Calculated properties

With RPBE//r²SCAN+rVV10, we obtain for the reaction O-GaEt(OH)* + H2O → O-Ga(OH)2* + C2H6 (co-reactant's ligand exchange; following O-H* + GaEt3 → O-GaEt2* + C2H6 and then O-GaEt2* + H2O → O-GaEt(OH)* + C2H6; the grafted Ga is bonded to one O and one OH of the surface) on α-cristobalite SiO2(101) surface with 4.9 single silanol groups/nm² (in-plane supercell area of 1.63 nm²) (remark: r2SCAN+rVV10 missed its lab check on barriers; a higher saddle may lie on the way) a ΔE‡ relative to the adsorbed reactants of 2.04 eV, a ΔE‡ relative to separated reactants of 1.37 eV and a reverse barrier from an intermediate of 1.99 eV.

With r²SCAN+rVV10, we obtain for the reaction SnCl2(g) → SnCl2* (addition to dangling bonds; the Sn atom bridges the two sites) at the two atoms of one dimer (bare Ge and bare Ge) on otherwise hydrogen-terminated Ge(001) 2x1 surface (A = 2.56 nm² per surface cell) (remark: this method missed its lab check on barriers; a barrierless path may exist; a lower path may exist) an activation energy with respect to the adsorbed reactant of 0.93 eV, an apparent activation energy (TS relative to the separated reactants) of -0.96 eV and an E_a,rev of 0.34 eV.

With rev-vdW-DF2//r²SCAN+rVV10, we obtain for the ligand transfer O* + BBr3 → O-BBr2* + Br*, which hands Br to a top Zr atom (originally bonded to 6 O) on bare m-ZrO2(-111) surface (surface area of 1.33 nm² per cell) (remark: not checked against measurements; a higher saddle may lie on the way; the ligand ends on another atom; the saddle covers only a later part of the step) a reaction barrier with respect to the adsorbed reactant of 0.03 eV and an energy of the transition state relative to the isolated reactants of -2.73 eV.

Calculations on the reaction Ge-Se + NH3 → Ge-NH2 + H-Se of one molecule with one Ge-Se bond in amorphous GeSe (at one 2.4 Å bond picked as typical, with the attacked Ge bonded to 4 Se, and the leaving Se to 2 Ge at an angle of 98° to the bond) with PBE0-D3(BJ) on r²SCAN+rVV10 geometries (remark: barely checked against measurements; a learned potential made the glass; other bonds change too; probably about 0.2 eV too low, to judge by coupled cluster on molecules; includes the molecule's move from another atom, where it may react more easily; a higher saddle may lie on the way) yield a ΔE‡ relative to the molecule's lowest minimum beside the bond of 1.36 eV.

Calculations on the etch step CCl4(g) → CCl (on 3 Ti) + 3 Cl (each on 3 Ti) (CCl4 breaking its C-Cl bond) on adsorbate-free TiN(111) ending in a top layer of Ti (surface area of 0.93 nm² per cell) with r²SCAN+rVV10 (remark: not checked against measurements; no saddle was found; r2SCAN+rVV10's magnetism here may be an artefact) yield a forward activation energy, relative to the initial state (IS) of 0.00 eV.

Calculations on the reaction Mg(C5H5)2(g) → MgC5H5* + C5H5* (dissociative adsorption; MgC5H5 goes to the Ga atom and C5H5 to the P atom) at two top atoms that face each other across a trough (bare Ga and bare P) on clean GaP (110) facet (A = 1.25 nm² per surface cell) with ωB97M-V//r²SCAN+rVV10 (remark: r2SCAN+rVV10 missed its lab check on barriers; the saddle covers only part of the step) yield an activation energy with respect to the adsorbed reactant of 1.30 eV, an apparent activation energy (TS relative to the separated reactants) of 0.20 eV, a back-reaction barrier (largest minimum-to-saddle climb) of 0.37 eV and a ΔE‡_overall, largest rise from any state to a subsequent one of 1.30 eV.

Calculations on the reaction Sr-O + H2 → Sr-H + H-O of one molecule with one Sr-O bond in SrTiO3 in the amorphous state (attack at Sr in 8-fold O coordination, breaking a typical 2.36 Å bond to O, which has 1 Ti and 3 Sr nearest neighbors and bond angles of 102°, 110° and 118° with that bond) with PBE0-D3(BJ) on r²SCAN+rVV10 geometries (remark: barely checked against measurements; a learned potential made the glass; other bonds change too; probably about 0.2 eV too low, to judge by coupled cluster on molecules; the search is unsure in glasses with a metal; reducing the cations instead may be far more favourable; includes the molecule's move from another atom, where it may react more easily; the attacked bond doesn't fully break) yield a ΔE‡ relative to the molecule's lowest minimum beside the bond of 1.50 eV.

With HSE06-D3(BJ)//r²SCAN+rVV10 with a ωB97M-V cluster correction, we obtain for the etch step (*N)2(*NH)SiF + Cl(g) → (*N)2SiClF + *NH• (Cl• breaking the Si-N back bond (to *NH), from the Si side) on (0001)-oriented β-Si3N4 with a mixed surface termination of F (6.0 per nm²) and NH (6.0 per nm²) (surface area of 1.50 nm² per cell) (remark: r2SCAN+rVV10 missed its lab check on barriers; a higher saddle may lie on the way; a lower path may exist; any barrier to the etchant's arrival is left out; semilocal DFT tends to lower or remove radicals' barriers; the gas has taken charge in one state, which semilocal DFT tends to put too low; the saddle covers only a later part of the step; the saddle may be that of another motion) a reaction barrier with respect to the adsorbed reactant of 4.34 eV and a max_(i<j) (E_j − E_i) along the reaction path of 4.35 eV.

Calculations on the reaction F* + H* → HF (ligand's removal by adsorbed hydrogen; following HF → F* + H*) on Ta(110) clean surface (A = 1.23 nm² per surface cell) with RPBE//r²SCAN+rVV10 (remark: not checked against measurements) yield a forward activation energy of 2.39 eV, a reverse barrier from the adsorbed products of 0.05 eV and an overall energy barrier including desorption (largest rise from any state to a later one) of 2.39 eV.

With HSE06-D3(BJ)//r²SCAN+rVV10, we obtain for the reaction O-BCl2* + H2O → O-BCl(OH)* + HCl (co-reactant's ligand exchange; following O-H* + BCl3 → O-BCl2* + HCl; the grafted B is bonded to one O of the surface) on hydroxylated α-Al2O3(0001), with 15.3 bridging OH per nm² (in-plane supercell area of 1.37 nm²) (remark: r2SCAN+rVV10 missed its lab check on barriers; a lower path may exist) a ΔE‡ relative to the adsorbed reactants of 0.47 eV, a ΔE‡ relative to separated reactants of -0.19 eV, a reverse barrier from the adsorbed products of 0.84 eV and an overall energy barrier including desorption (largest rise from any state to a subsequent one) of 0.47 eV.

With HSE06-D3(BJ)//r²SCAN+rVV10, we obtain for the etch step (*Si)SiBr3 + Br(g) → *Si• + SiBr4(g) (Br• breaking the last Si-Si back bond; once the site has reacted with 2 HBr) on Si(111), with one H on each top Si atom (1.15 nm² cell) (remark: this method missed its lab check on barriers; its electronic state is in doubt; semilocal DFT tends to lower or remove radicals' barriers; the path was followed in a higher electronic state) a reaction barrier with respect to the adsorbed reactant of 0.83 eV and a reverse barrier from the adsorbed products of 2.88 eV.

With RPBE//r²SCAN+rVV10, we obtain for the reaction H2(g) + Cl* → H* + HCl(g) (exchange with a surface group; the molecule's H atom bonds to the surface group's Cl atom, and the rest of the molecule stays on the surface) at a surface Ga atom on otherwise clean GaSb(110) surface (adjacent Sb-H group, surface supercell of 1.58 nm²) (remark: not checked against measurements) an activation energy with respect to the adsorbed reactant of 1.02 eV, an apparent activation energy (TS relative to the separated reactants) of 1.07 eV, a reverse barrier from the adsorbed products of 0.19 eV and an overall energy barrier including desorption (largest rise from any state to a later one) of 1.07 eV.